[r2SCAN+rVV10] CrSn2 (P6222) (remark: not the ground state): electronic density of states near the Fermi level (within about 0.2 eV) = 0.577 states/eV per atom, spin polarization near the Fermi level = -1.73 %, largest local magnetic moment (spin contribution) = 3.906 μ_B
[HSE06] NiCu₂Al₃ (No. 164): computed band gap = 0.00 eV
[PET-OMAD-S (machine-learned potential)] Pb2Sn2Se2TeS (Cm), +1.6% uniaxial strain along [010], other dimensions held (remark: without LO-TO splitting): ω_max(Γ) = 159 1/cm
[LDA] KAg₂SbCl₆ (No. 148): computed band gap = 2.79 eV
[PBEsol] WVN (C2/m): bulk modulus = 315 GPa
[HSE06] SrIrGe₂ (No. 166): average volume per atom = 21.2 Å³ per atom
[PET-MAD-S 1.6 (machine-learned potential)] Sr₃SSe₂ (No. 164): bulk modulus = 47 GPa
[r2SCAN+rVV10] GeSb₄STe₆ (No. 164) (remark: without LO-TO splitting): ω_max(Γ) = 218 1/cm
[LDA] GeSi₃ (No. 59): average volume per atom = 20.3 Å³ per atom
[PBEsol] ZrRuFeSn (No. 216), [110] axis strained uniaxially by +1.6%: electronic density of states near the Fermi level (within about 0.2 eV) = 0.175 states/eV per atom, mean magnitude of the group velocity on the Fermi surface = 2.018 10⁵ m/s, strain energy E_s = 3.225 meV per atom, applied uniaxial stress (σ > 0 for tension) = 4.110 GPa
[HISS] CdMg₂S₂Se (No. 160): computed band gap = 3.03 eV
[PBEsol] Y₂Ag₄GaSi₃ (No. 38): electronic density of states near the Fermi level (within about 0.4 eV) = 0.269 states/eV per atom, highest Γ-point phonon frequency of the simulation cell = 472.9 1/cm, excess enthalpy over a mechanical mixture of I4/mmm YAg₂Si₂ and I4/mmm YAg₂Ga₂ = -9.533 meV per atom
[PBEsol] NaPt3B (P6/mmm): electron-phonon resistivity at 300 K = 7.8 μΩ-cm
[OFR2] HfZr2Ru3 (P4/mmm): average volume per atom = 16.9 Å³ per atom
[HSE06] TiZrCrMo₃ (No. 160): average volume per atom = 16.5 Å³ per atom
[r2SCAN] Sr₄N₂HCl (No. 166): formation energy from the elements = -1.23 eV per atom